First-principles data

bare rutile TiO2(110), recoil ejection of Ti from the surface, kick along the outward normal to the Ti atom, which has 5 Ti-O bonds to the surface and lies 1.44 Å below the highest atom, 1.15 nm² cell at 0 K, one trajectory after a recoil of 27.24 eV by r2SCAN molecular dynamics -> displacement of Ti along the outward surface normal after 5.21 fs 0.54 Å, displacement of Ti along the outward surface normal after 10.64 fs 1.08 Å, displacement of Ti along the outward surface normal after 15.49 fs 1.52 Å, displacement of Ti along the outward surface normal after 22.06 fs 2.06 Å, displacement of Ti along the outward surface normal after 28.35 fs 2.50 Å, displacement of Ti along the outward surface normal after 36.95 fs 3.03 Å